DFT results

## Na2VNbO6 (Fm-3m, cubic)
GGA-PBEsol results
modulus of rigidity (Hill average): 96.96 GPa
VRH Young's modulus: 249.5 GPa
C11: 356.8 GPa
C12: 114.1 GPa
C44: 83.42 GPa